PBE predicts that Ge$_2$Bi$_2$STe$_4$ in Cm, monoclinic has a mass density of 6.298 g/cm3, a mean nearest-neighbour (NN) spacing of 2.783 Å, a unit cell dimension a of 13.49 Å, a unit-cell edge length b of 6.170 Å, a unit-cell edge length c of 9.697 Å and a conventional unit cell angle β of 133.7 deg.